DFT results

compound; symmetry; system; functional; remark; defect–dislocation binding energy for q = -1, positive for attraction [eV]; defect–dislocation binding energy for q = -2, positive for attraction [eV]
Si; Fd-3m, No. 227; substitutional Mg on the Si site at the Lomer dislocation core, Burgers vector 1/2⟨110⟩, line along ⟨110⟩, glide plane (001), core structure: 5/7 ring, one defect per 15.4 Å of line; HSE06 on r2SCAN geometries; "the same calculation in r2SCAN missed its lab check; the crystal between the cell's cores is strongly sheared"; 1.98; 2.13